When a neutral Ta-on-W antisite in TaWTe4 [P-6m2] (24-atom cell, from the pure elements) is calculated with rev-vdW-DF2, the ΔE_f is -0.8 eV.
When the neutral v_Al defect in Al1 B2 In1 P4 [#160] (pure-element reservoirs, 32-atom supercell) is calculated with LDA (remark: doubtful: it includes the strain energy of another functional's geometry), the ΔE_f is 2.8 eV.
When the neutral Va_C defect (next to 5 Ta and 1 V) in C3 Ta2 V1 [#139] (pure-element reservoirs, 30-atom supercell) is calculated with PBEsol, the ΔE_f is 0.5 eV.
When a neutral Ge vacancy in SnSi3Ge4 [P-43m] (32-atom cell, from the pure elements) is calculated with r2SCAN, the ΔE_f is 2.4 eV.
We ran PBEsol on a neutral F interstitial in Li2TaNbO6 [R3] (40-atom cell, from the pure elements) (remark: doubtful: it includes the strain energy of another functional's geometry) and found that its ΔE_f is 0.7 eV.
When the neutral v_S defect (next to 2 Re and 1 Ta) in Re1 S2 Ta1 Te2 [#44] (pure-element reservoirs, 24-atom supercell) is calculated with PET-OMAD-S (machine-learned potential), the ΔE_f is 3.3 eV.
We ran PET-OMat-S (machine-learned potential) on a neutral Al-on-Pd antisite in Pd2Al3 [C2/m] (under -1.5% of biaxial strain in the (11-20) plane, 30-atom cell, Al-rich) and found that its ΔE_f is 0.2 eV.
When the neutral v_Sn defect in cubic barium stannate (pure-element reservoirs, 40-atom supercell) is calculated with rSCAN (remark: doubtful: it includes the strain energy of another functional's geometry), the ΔE_f is 11.5 eV.
When a neutral B interstitial in Mo2CuAl5 [P4/mmm] (32-atom cell, from the pure elements) is calculated with PET-MAD-S 1.6 (machine-learned potential), the ΔE_f is 0.9 eV.
When the neutral Al_Sc defect in Al3 N4 Sc1 [#221] (pure-element reservoirs, 32-atom supercell) is calculated with SCAN (remark: doubtful: it includes the strain energy of another functional's geometry), the ΔE_f is 0.0 eV.
We ran PET-OMAD-S (machine-learned potential) on the neutral Ti_Pt defect in B19 TiPt (32-site supercell, μ_Ti at the Ti-rich limit) and found that its ΔE_f is 0.0 eV.
We ran LDA on the neutral v_C defect in 2H-silicon carbide [#186] (36-site supercell, μ_Si at the Si-rich limit) (remark: doubtful: it includes the strain energy of another functional's geometry) and found that its ΔE_f is 4.3 eV.
When the neutral v_Se defect in S1 Se1 Zn2 [#160] (pure-element reservoirs, 28-atom supercell) is calculated with PBEsol, the ΔE_f is 3.1 eV.
We ran PBE on the neutral v_Si defect in Ge2 Si1 [#119] (30-site supercell, μ_Si at the Si-rich limit) and found that its ΔE_f is 2.6 eV.
When the neutral Se_Te defect (3-fold site) in a sheet of Sc4 Se3 Te3 (pure-element reservoirs, 20-atom supercell) is calculated with MACE-MPA-0 (machine-learned potential), the ΔE_f is -0.7 eV.
We ran SevenNet-0 (machine-learned potential) on the neutral v_Mn defect in MnB2 (manganese diboride) [#191] (24-site supercell, μ_Mn at the Mn-rich limit) (remark: not the ground state) and found that its ΔE_f is 1.1 eV.